DFT results

crystal, space group, system, theory, remark, result
germanium (Ge), -, substitutional Rh impurity, DD-RSH-CAM, an unsure finite-size correction; this method missed its lab check on levels, zero-phonon line energy E_ZPL for capture of an electron by the defect with charge 0 0.39 eV
TaN, P-6m2, "interstitial C, most stable site, C takes a site of N and pushes that atom out, C next to 1 N, host N displaced off the lattice sites", r²SCAN, "rough, from a coarse k-mesh", relaxation volume 13.0 Å^3
TS of the ligand exchange Co(CH2CHCH2)(CO)3(g) + SiH2Cl2(g) → CoH(CO)3(g) + SiHCl2CH2CHCH2(g), -, singlet path, ωB97X-D3(BJ), -, incipient Si–C bond distance 2.08 angstrom; MBO of the forming Si–C bond 0.67
isolated neutral Y–Ba atom pair, -, "lowest electronic state found, spin-unrestricted", scalar-relativistic Hartree-Fock, unlike r2SCAN's, number of unpaired electrons (n_α − n_β) at r = 1.2 Å 3; number of unpaired electrons (n_α − n_β) at r = 1.6 Å 5; number of unpaired electrons (n_α − n_β) at r = 2.6 Å 1; number of unpaired electrons (n_α − n_β) at r = 2.8 Å 1
interstitial O near the Si(001)/Si4O5N2 interface, -, "0.8 Å into the Si from interface 2, bonded to 2 Si at charge 0", TASK, one site in one model; shallow levels aren't counted, q for all E_F within the Si band gap 0.00 e
Ga(NMe2)3 adsorbed on amorphous InGaZnO4 with 6.9 OH per nm², -, "coverage 0.86 per nm², intact", RPBE-D3//r2SCAN+rVV10, "not checked against measurements; one small patch, and a learned potential made the glass; counts from the monomer, though the vapour can be largely dimers; the surface is metastable, as it has a lower form; a bond of the surface opens", E_ad (negative values indicate attraction to the surface) -2.67 eV
"Ru (0001), bare", -, "reaction Hf(NMe2)4 → C8H23HfN4* + H* (by C-H scission; Hf(NMe2)4 = tetrakis(dimethylamido)hafnium) at a full inhibitor layer of 2,2,6,6-tetramethyl-3,5-heptanedione (enol) (bound by Hthd → C11H19O2* + ½ H2; 1.9 per nm²), 1.57 nm² cell", r2SCAN+rVV10, -, reacting C-H distance at the transition state 1.74 angstrom; reacting H-Ru distance at the transition state 1.80 angstrom; reacting C-Ru distance at the transition state 3.42 angstrom
"aqueous conversion of [Ba(NO3)(H2O)8]⁺ (distorted capped square antiprismatic, singlet, ligand bound by 1 O) to [Ba(NO3)(H2O)6]⁺ (dodecahedral, singlet, ligand bound by 2 O)", -, "balanced by liquid water; ligand, in any protonation state: nitrate", ωB97M-V/SMD//B3LYP-D4 with no outer waters, not checked against measurements, change in standard Gibbs free energy at 25 °C -14.6 kJ/mol